{"compound": "CoSi2(111) without adsorbates, its outer trilayer consisting of one Co plane between two Si planes", "system": "surface Co atom (bonded to 7 Si, and to C of the adsorbate; 0.2 Å below the adsorbate-free surface's top heavy atom; one of 2 alike) beside reacted Co2(CO)8 (split into 2 × C4CoO4 (on Co and Si)), coverage 0.91 × 10¹⁴ cm⁻²", "method": "r2SCAN ΔSCF on r2SCAN+rVV10 geometries", "remark": "its lab check passed, but had no case like this; other products may be lower", "binding energy offset of the cobalt 2p3/2 photoemission peak from the substrate's own peak [eV]": 0.35, "Co 2p3/2 BE shift from the substrate line (initial-state part only) [eV]": 0.50, "final-state (screening) contribution to the Co 2p3/2 binding energy shift from the substrate line [eV]": -0.15}
{"compound": "pristine Co(0001)", "system": "surface Co atom (bonded to 9 Co, and to Cl of the adsorbate; 0.1 Å above the adsorbate-free surface's top heavy atom; one of 5 alike) beside the adsorbed product of the step MoO2Cl* → MoO2* + Cl* (earlier: MoO2Cl2 dissociates at its bond to Cl), coverage 1.19 × 10¹⁴ cm⁻²", "method": "PBEsol ΔSCF on r2SCAN+rVV10 geometries", "remark": "its lab check passed, but had no case like this; the product may have lower forms; about the mean of a spin-split line", "binding energy offset of the cobalt 2p3/2 photoemission peak from the substrate's own peak [eV]": -0.19}